Relaxed structures from a DFT study of the aqueous cleavage of the Si-N bond of Si(NHSiH3)(NH2)2-NH2 (a cluster model of silicon nitride) by H2PO4⁻; 3 further explicit waters

They can include metastable forms and fragments. Learned potentials proposed many of the starting structures.

The reactants' complex (18 H, 4 N, 7 O, 1 P and 2 Si atoms, charge -1, singlet), relaxed in B3LYP-D4 in a continuum of water:
32
pbc="F F F"
N 0.389 1.902 0.546
Si 0.512 1.236 -1.036
N 0.835 2.384 -2.238
N 1.617 -0.042 -1.179
Si 3.16 -0.062 -1.97
N -1.147 0.501 -1.213
O -1.435 -1.406 0.68
P -1.632 -0.84 2.103
O -1.736 -1.928 3.158
O -2.764 0.181 2.142
O -0.246 -0.059 2.469
O -2.966 2.075 0.286
O 0.871 -2.612 0.236
O 0.346 -3.687 2.868
H 1.249 2.298 0.93
H -0.376 2.56 0.714
H 0.558 3.357 -2.124
H 0.926 2.134 -3.221
H 1.388 -0.915 -0.682
H 3.75 -1.404 -1.746
H 4.083 0.97 -1.432
H 3.038 0.174 -3.432
H -1.349 0.18 -2.166
H -1.273 -0.321 -0.543
H -0.012 0.637 1.795
H -2.92 1.365 0.995
H -3.903 2.138 0.048
H -1.898 1.168 -0.926
H 0.73 -3.287 -0.443
H -0.029 -2.19 0.382
H 0.656 -3.429 1.976
H -0.42 -3.076 3.021

The products' complex (18 H, 4 N, 7 O, 1 P and 2 Si atoms, charge -1, singlet), relaxed in B3LYP-D4 in a continuum of water:
32
pbc="F F F"
N 1.651 -1.898 -0.247
Si 0.52 -0.779 -0.913
N -0.838 -1.715 -1.327
N 0.963 0.172 -2.274
Si 1.282 1.869 -2.265
N -3.138 -0.17 0.706
O -0.492 2.031 1.904
P 0.086 0.625 1.806
O -0.925 -0.455 2.222
O 1.433 0.458 2.491
O 0.339 0.414 0.214
O 3.664 0.312 1.026
O -2.352 2.487 0.055
O 0.129 -2.967 1.977
H 1.915 -2.692 -0.829
H 2.489 -1.486 0.168
H -1.167 -2.48 -0.744
H -1.564 -1.361 -1.944
H 1.067 -0.304 -3.169
H 2.354 2.24 -1.303
H 0.084 2.682 -1.924
H 1.726 2.25 -3.631
H -2.311 -0.371 1.352
H -2.999 0.794 0.328
H -1.627 2.372 0.739
H -4.023 -0.22 1.219
H 2.821 0.393 1.555
H 3.535 0.906 0.272
H -0.31 -2.1 2.161
H -1.883 2.568 -0.789
H 0.724 -2.73 1.225
H -3.152 -0.845 -0.064

An intermediate (18 H, 4 N, 7 O, 1 P and 2 Si atoms, charge -1, singlet), relaxed in B3LYP-D4 in a continuum of water:
32
pbc="F F F"
N 0.722 1.083 0.37
Si -0.939 0.608 0.043
N -1.66 1.068 -1.484
N -1.865 -0.124 1.319
Si -2.15 -1.813 1.525
N -1.514 2.443 0.77
O 0.175 -2.883 -2.095
P 0.697 -1.799 -1.201
O 1.412 -2.532 0.043
O -0.491 -0.995 -0.565
O 1.693 -0.832 -1.825
O 0.659 1.351 -3.163
O 1.734 -0.808 2.093
O 4.041 -0.236 -0.642
H 0.919 2.057 0.589
H 1.376 0.781 -0.353
H -2.329 1.835 -1.522
H -2.009 0.297 -2.051
H -2.375 0.472 1.967
H -3.085 -1.936 2.68
H -0.942 -2.605 1.861
H -2.807 -2.469 0.364
H -1.166 2.614 1.719
H -1.166 3.214 0.191
H 1.601 -1.928 0.815
H -2.533 2.548 0.812
H -0.176 1.398 -2.635
H 1.105 0.569 -2.76
H 2.648 -0.581 2.316
H 1.381 -0.024 1.57
H 3.173 -0.474 -1.06
H 3.871 -0.3 0.309

An intermediate (18 H, 4 N, 7 O, 1 P and 2 Si atoms, charge -1, singlet), relaxed in B3LYP-D4 in a continuum of water:
32
pbc="F F F"
N 0.287 1.738 1.111
Si -0.744 0.416 0.694
N -1.666 0.711 2.5
N -2.287 0.632 -0.09
Si -2.559 0.566 -1.789
N -0.294 -1.187 1.276
O 0.035 0.198 -0.883
P 1.192 -0.582 -1.595
O 2.537 -0.21 -0.785
O 0.954 -2.073 -1.505
O 1.38 -0.015 -2.979
O 0.885 2.624 -3.27
O 2.395 -1.179 1.746
O 2.467 -3.589 0.172
H 0.109 2.385 1.873
H 0.893 2.145 0.406
H -2.425 0.045 2.671
H -2.077 1.646 2.577
H -3.111 0.834 0.472
H -1.864 1.628 -2.566
H -4.021 0.781 -1.989
H -2.221 -0.737 -2.418
H -0.832 -1.597 2.038
H -0.2 -1.887 0.538
H 2.561 -0.551 0.15
H -1.013 0.615 3.283
H -0.056 2.713 -3.059
H 1.065 1.652 -3.156
H 2.67 -0.569 2.447
H 1.384 -1.147 1.722
H 2.636 -2.94 0.88
H 1.921 -3.068 -0.47
